Computed values

Calculations on a single gas-phase pair of neutral I and Re atoms (lowest-energy state found, with respect to the isolated atoms) with scalar-relativistic Hartree-Fock (remark: not checked against measurements) yield a potential energy of interaction with the atoms 0.9 Å apart of 504.9 eV, a potential energy of interaction with the atoms 1 Å apart of 325.4 eV and a potential energy of interaction with the atoms 1.1 Å apart of 213.7 eV. Calculations on a single gas-phase pair of neutral P and Cd atoms (lowest-energy state found, with respect to the isolated atoms) with scalar-relativistic MP2 (remark: not checked against measurements; less sure, as one determinant describes the pair poorly) yield a potential energy of interaction with the atoms 0.6 Å apart of 773.7 eV. Calculations on a single gas-phase pair of neutral Na and Ba atoms (lowest-energy state found, with respect to the isolated atoms) with scalar-relativistic ωB97M-V (remark: not checked against measurements) yield a potential energy of interaction with the atoms 1.8 Å apart of 8.663 eV, a potential energy of interaction with the atoms 2 Å apart of 4.967 eV, a potential energy of interaction with the atoms 2.2 Å apart of 3.045 eV, a potential energy of interaction with the atoms 2.4 Å apart of 1.981 eV, a potential energy of interaction with the atoms 2.6 Å apart of 1.338 eV and a potential energy of interaction with the atoms 2.8 Å apart of 0.732 eV. With scalar-relativistic ωB97M-V, we obtain for a single gas-phase pair of neutral B and Ge atoms (lowest-energy state found, with respect to the isolated atoms) (remark: not checked against measurements) a potential energy of interaction with the atoms 1.4 Å apart of 2.767 eV, a potential energy of interaction with the atoms 1.5 Å apart of 0.583 eV and a potential energy of interaction with the atoms 1.6 Å apart of -1.080 eV. With scalar-relativistic LDA, we obtain for an isolated pair of neutral Sn and Xe atoms (lowest electronic state found, relative to the separate atoms) (remark: not checked against measurements) a potential energy of interaction with the atoms 1.4 Å apart of 64.68 eV, a potential energy of interaction with the atoms 1.5 Å apart of 45.35 eV, a potential energy of interaction with the atoms 1.6 Å apart of 31.86 eV, a potential energy of interaction with the atoms 1.8 Å apart of 15.57 eV, a potential energy of interaction with the atoms 2 Å apart of 7.354 eV and a potential energy of interaction with the atoms 2.2 Å apart of 3.237 eV. With scalar-relativistic ωB97M-V, we obtain for an isolated pair of neutral Zr and Ru atoms (lowest electronic state found, relative to the separate atoms) (remark: not checked against measurements) a potential energy of interaction with the atoms 0.3 Å apart of 10506.9 eV, a potential energy of interaction with the atoms 0.35 Å apart of 7142.1 eV, a potential energy of interaction with the atoms 0.4 Å apart of 5069.3 eV, a potential energy of interaction with the atoms 0.45 Å apart of 3553.8 eV, a potential energy of interaction with the atoms 0.5 Å apart of 2557.5 eV and a potential energy of interaction with the atoms 0.6 Å apart of 1438.2 eV. Calculations on a single gas-phase pair of neutral Si and W atoms (lowest-energy state found, with respect to the isolated atoms) with scalar-relativistic PBE0 (remark: not checked against measurements) yield a potential energy of interaction with the atoms 0.25 Å apart of 9685.5 eV, a potential energy of interaction with the atoms 0.3 Å apart of 6154.6 eV, a potential energy of interaction with the atoms 0.35 Å apart of 4116.6 eV, a potential energy of interaction with the atoms 0.4 Å apart of 2862.6 eV, a potential energy of interaction with the atoms 0.45 Å apart of 2039.1 eV and a potential energy of interaction with the atoms 0.5 Å apart of 1470.4 eV. Calculations on a single gas-phase pair of neutral Be and Fe atoms (lowest-energy state found, with respect to the isolated atoms) with scalar-relativistic r²SCAN (remark: not checked against measurements) yield a potential energy of interaction with the atoms 0.8 Å apart of 44.26 eV, a potential energy of interaction with the atoms 0.9 Å apart of 25.86 eV, a potential energy of interaction with the atoms 1 Å apart of 15.63 eV, a potential energy of interaction with the atoms 1.1 Å apart of 9.805 eV, a potential energy of interaction with the atoms 1.2 Å apart of 6.220 eV and a potential energy of interaction with the atoms 1.3 Å apart of 3.622 eV. With scalar-relativistic LDA, we obtain for a single gas-phase pair of neutral Cl and Sn atoms (lowest-energy state found, with respect to the isolated atoms) (remark: not checked against measurements) a potential energy of interaction with the atoms 0.6 Å apart of 904.6 eV, a potential energy of interaction with the atoms 0.7 Å apart of 536.4 eV, a potential energy of interaction with the atoms 0.8 Å apart of 323.7 eV, a potential energy of interaction with the atoms 0.9 Å apart of 203.5 eV, a potential energy of interaction with the atoms 1 Å apart of 132.7 eV and a potential energy of interaction with the atoms 1.1 Å apart of 88.33 eV. With scalar-relativistic LDA, we obtain for a single gas-phase pair of neutral Ge and Hg atoms (lowest-energy state found, with respect to the isolated atoms) (remark: not checked against measurements) a potential energy of interaction with the atoms 0.35 Å apart of 8816.2 eV, a potential energy of interaction with the atoms 0.4 Å apart of 6058.2 eV, a potential energy of interaction with the atoms 0.45 Å apart of 4279.8 eV, a potential energy of interaction with the atoms 0.5 Å apart of 3059.4 eV, a potential energy of interaction with the atoms 0.6 Å apart of 1607.3 eV and a potential energy of interaction with the atoms 0.7 Å apart of 905.3 eV. With scalar-relativistic ωB97M-V, we obtain for a single gas-phase pair of neutral He and Br atoms (lowest-energy state found, with respect to the isolated atoms) (remark: not checked against measurements) a potential energy of interaction with the atoms 1.3 Å apart of 6.030 eV, a potential energy of interaction with the atoms 1.4 Å apart of 4.284 eV, a potential energy of interaction with the atoms 1.5 Å apart of 3.040 eV, a potential energy of interaction with the atoms 1.6 Å apart of 2.152 eV, a potential energy of interaction with the atoms 1.8 Å apart of 1.064 eV and a potential energy of interaction with the atoms 2 Å apart of 0.510 eV. With scalar-relativistic CCSD(T), we obtain for a single gas-phase pair of neutral Cr and I atoms (lowest-energy state found, with respect to the isolated atoms) (remark: not checked against measurements) a potential energy of interaction with the atoms 0.45 Å apart of 2785.1 eV, a potential energy of interaction with the atoms 0.5 Å apart of 2033.0 eV, a potential energy of interaction with the atoms 0.6 Å apart of 1102.6 eV, a potential energy of interaction with the atoms 0.7 Å apart of 646.9 eV, a potential energy of interaction with the atoms 0.8 Å apart of 407.3 eV and a potential energy of interaction with the atoms 0.9 Å apart of 266.4 eV.